Simulation summary

Within DFT-HSE06, the Li–Ti complex (Li_Al–Ti_Al) in wurtzite aluminium nitride (charge -2, spin 1/2, about Cs symmetry, nucleus: N with 3 Al at 1.85 to 1.89 Å and 1 Ti at 2.03 Å, 2.03 Å from the atom with the most spin, mean of 2 alike) is found to have an integrated p spin density inside the atomic PAW sphere of 0.001 electrons.

The Be–Be complex (Be_Ga–Be_Ga) in β-gallium sesquioxide (charge -1, spin 1/2, on the Ga site with 4 O at a mean 1.84 Å and the Ga site with 4 O at a mean 1.84 Å, about Cs symmetry, nucleus: O with 3 Ga at 1.84 to 1.94 Å, 2.64 Å from the atom with the most spin) was studied in DFT-HSE06, where its integrated p spin density inside the atomic PAW sphere equals 0.051 electrons.

Within DFT-HSE06, Zr substituting for Hf (Zr_Hf) in hafnium(IV) oxide (HfO2) in Pca21 (charge -1, spin 1/2, about C1 symmetry, nucleus: O with 2 Hf at 2.02 to 2.07 Å and 1 Zr at 2.16 Å, 2.16 Å from the atom with the most spin) (remark: the electron may be partly the host's own) is found to have an integrated p spin density inside the atomic PAW sphere of -0.003 electrons.

The Ge–Ge complex (Ge_Zr–Ge_Zr) in baddeleyite (zirconium(IV) oxide) (charge -1, spin 1/2, about C1 symmetry, nucleus: O with 1 Ge at 1.83 Å and 2 Zr at 2.11 to 2.18 Å, 1.83 Å from the atom with the most spin) was studied in DFT-HSE06 (remark: this charge is never the stable one), where its integrated p spin density inside the atomic PAW sphere equals 0.054 electrons.

The Ca–Si complex (Ca_Al–Si_Al) in alpha-aluminum(III) oxide (charge +1, spin 1/2, about C1 symmetry, nucleus: O with 3 Al at 1.86 to 1.94 Å, 1 O at 2.12 Å and 1 Ca at 2.13 Å, 2.12 Å from the atom with the most spin) was studied in DFT-HSE06, where its integrated p spin density inside the atomic PAW sphere equals 0.365 electrons.

Within DFT-HSE06, Rh at an interstitial site (Rh_i) in hexagonal gallium mononitride (charge 0, spin 1/2, about C1 symmetry, nucleus: N with 4 Ga at 1.91 to 2.12 Å and 1 Rh at 2.29 Å, 2.29 Å from the atom with the most spin) is found to have an integrated p spin density inside the atomic PAW sphere of 0.043 electrons.

The Ga–vacancy complex (Ga_Hf–V_O) in ordered Hf0.5Zr0.5O2 in Pc (polar orthorhombic phase, Hf and Zr in alternate (001) planes, charge 0, spin 1/2, on the O site with 2 Hf and 1 Zr at a mean 2.11 Å, about C1 symmetry, nucleus: O with 2 Zr at 2.09 to 2.21 Å, 1 Hf at 2.19 Å and 1 Ga at 2.27 Å, 2.27 Å from the atom with the most spin) was studied in DFT-HSE06 (remark: this charge is never the stable one), where its integrated p spin density inside the atomic PAW sphere equals 0.010 electrons.

The Mg–Sn complex (Mg_In–Sn_In) in bixbyite diindium trioxide (charge +1, spin 1/2, on the In site with 6 O at a mean 2.18 Å and the In site with 6 O at a mean 2.19 Å, about C1 symmetry, nucleus: O with 1 Mg at 2.09 Å and 2 In at 2.29 Å, with the most spin) was studied in DFT-HSE06, where its integrated p spin density inside the atomic PAW sphere equals 0.620 electrons.

Within DFT-HSE06, the Al–B complex (Al_B–B_N) in h-boron nitride (at the measured lattice, charge -1, spin 1/2, about Cs symmetry, nucleus: N with 3 B at 1.43 to 1.47 Å, 2.51 Å from the atom with the most spin, mean of 2 alike) is found to have an integrated p spin density inside the atomic PAW sphere of 0.021 electrons.

Within DFT-HSE06, the B–P complex (B_Si–P_Si) in hafnium(IV) silicate (HfSiO4) in I41/amd (charge -1, spin 1/2, about C1 symmetry, nucleus: O with 1 P at 1.60 Å and 2 Hf at 2.21 to 2.27 Å, 1.6 Å from the atom with the most spin) (remark: this charge is never the stable one) is found to have an integrated p spin density inside the atomic PAW sphere of 0.017 electrons.